tetragonal lanthanum oxytelluride (La2O2Te) in No. 139 (+1.5% uniaxial strain along [110]) was studied in DFT-PBEsol (remark: without LO-TO splitting), where its maximum zone-center phonon frequency (no LO-TO splitting) equals 423 1/cm.

Within B1WC, Na3ClF2 in P-3m1 is found to have a mean atomic volume of 15.3 Å3/atom.

Within PET-OMat-S (machine-learned potential), orthorhombic ZrNbV2N4 in No. 25 is found to have an E_f of -1.19 eV atom⁻¹.

Within MACE-MPA-0 (machine-learned potential), BaSrMnTeO6 in F-43m (remark: not the ground state) is found to have a Voigt–Reuss–Hill shear modulus of 60.05 GPa, a VRH-averaged elastic modulus E of 153.8 GPa, a Γ-point frequency of the computational cell's topmost phonon branch of 693.9 1/cm, a ν_H of 0.281, a v_L (polycrystal) of 5.773 km/s and an aggregate shear-wave velocity V_S of 3.187 km/s.

monoclinic Mg2ZnCdTe4 in No. 6 (-2.4% biaxial strain in the (001) plane) was studied in AM05, where its strain energy equals 6.917 meV/atom and its half-trace of the in-plane stress tensor (compression negative) equals -1.393 GPa.

KSeO2H in P21/m was studied in RS-DDH, where its calculated E_g equals 5.16 eV.

Within DFT-PBEsol, rhombohedral Hf3TiS8 in No. 166 (remark: doubtful: the cell and its end members may not have kept one structure) is found to have an excess enthalpy over a mechanical mixture of Fd-3m TiS2 and Fd-3m HfS2 of 9.362 meV/atom.

Within DFT-HSE06, Cu2HgZrSe2Te2 in Fmm2 is found to have a calculated E_g (direct) of 1.092 eV.

Within DFT-PBEsol, orthorhombic NbV4Ge in No. 65 is found to have a mean atomic volume of 14.0 Å3/atom.

Within HSE06+D3(BJ), rhombohedral SnWS4 in No. 160 is found to have a calculated E_g (direct) of 1.639 eV and a hole effective mass (harmonic mean over directions) of 0.683 mₑ.

Within DFT-PBEsol, orthorhombic LaCu4Ga in No. 65 is found to have a room-temperature resistivity of 19.7 micro-ohm cm.

Within B3LYP, NaGaSe2 in I-42d (remark: doubtful: it relaxed to a cell whose proportions differ from the given one's by over 8%) is found to have a mean atomic volume of 28.0 Å3/atom.

monoclinic Cd2Sn3O8 in No. 12 was studied in DFT-r2SCAN, where its static dielectric constant equals 10.1.

Within PET-OMat-S (machine-learned potential), tetragonal ZnMnSn in No. 129 (remark: not the ground state) is found to have an elastic stiffness coefficient c44 of 31.30 GPa, a ν_H of 0.249, a v_L (polycrystal) of 3.910 km/s, an aggregate shear-wave velocity V_S of 2.261 km/s and a Debye temperature from elastic constants of 287.4 K.

orthorhombic TiRhCoNi in No. 47 was studied in DFT-r2SCAN, where its DOS within ~0.4 eV of E_F equals 0.588 states/eV per atom, its near-E_F spin polarization equals -51.95 %, its Γ-point frequency of the computational cell's topmost phonon branch equals 272.6 1/cm, its maximum spin magnetic moment on a single atom equals 1.686 Bohr magnetons and its excess enthalpy over a mechanical mixture of P4/mmm TiRhCo2 and P4/mmm TiRhNi2 equals -58.86 meV/atom.

tetragonal La2MgO2 in No. 139 was studied in DFT-HSE06, where its calculated E_g equals 0.00 eV.